formula & space group & method & net magnetic moment [μB per atom] \\
\hline
Zn$_{2}$TaN$_{3}$ & R$\bar{3}$m & HSE & 0.00 \\